[SevenNet-l3i5 (machine-learned potential)] Cu1 Ni1 Sc1 Y1 (space group F-43m): aggregate compressional wave velocity V_P = 4.612 km/s, isotropic aggregate V_S = 1.941 km/s, Θ_D (elastic) = 248.2 K
[MACE-MPA-0 (machine-learned potential)] BaLaTe2 (space group P4/mmm): heat of formation = -1.6 eV atom⁻¹
[r2SCAN] Ge4Sn2SeTe5 (space group P3m1): crystallographic density D_x = 5.963 g/cm^3, mean nearest-neighbour (NN) spacing = 2.857 Å, unit cell dimension a = 4.239 Å, avg. NN distance at the Ge site (6 neighbors) = 3.047 Å
[r²SCAN+D3(BJ)] Cd1 Mg1 S3 Sn1 (space group P3m1), (11-20) biaxial strain, ε = +1%: average volume per atom = 21 Å3/atom
[GW (G₀W₀@r²SCAN)] CsPbBr3 (space group R-3c), -3% biaxial strain in the (0001) plane: computed bandgap energy = 3.2 eV
[r2SCAN] Al1 Ga1 Sc6 Si4 (space group C2/m), (001) biaxial strain, ε = +1.6% (remark: without LO-TO splitting): maximum zone-center phonon frequency (no LO-TO splitting) = 381 cm-1
[r2SCAN] Ge1 Si9 Sn2 (space group P3m1), uniaxial strain ε = +2.4% along [0001]: DOS near E_F (about ±0.4 eV) = 0.117 states/eV per atom, energy difference ΔE with respect to the unstrained lattice = 7.151 meV/atom, uniaxial normal stress (compression negative) = 4.112 GPa
[HSE12] Ru3 V2 Zn1 (space group P4/mmm), uniaxial strain ε = -0.8% along [001] (remark: doubtful: the k-mesh, or the interpolation on it, may be too coarse): DOS near E_F (about ±0.2 eV) = 0.290 states/eV per atom
[EAM (force field)] CoNi3Ag2 (space group P2/m): average volume per atom = 13 Å3/atom
[HSE06] B20 NiSi (space group P213), -2.4% uniaxial strain along [001]: DOS near E_F (about ±0.2 eV) = 0.183 states/eV per atom, energy difference ΔE with respect to the unstrained lattice = -0.863 meV/atom, uniaxial normal stress (compression negative) = 0.179 GPa
[PBEsol] Li2LaInTe4 (space group P2/m): incompressibility = 33 GPa
[SevenNet-l3i5 (machine-learned potential)] CaPt3B2 (space group P6/mmm): polycrystalline shear modulus in the Voigt-Reuss-Hill approximation = 37.37 GPa, modulus of elasticity (Hill average) = 104.7 GPa, C11 = 248.3 GPa, C12 = 141.0 GPa, C13 = 137.8 GPa, C33 = 255.8 GPa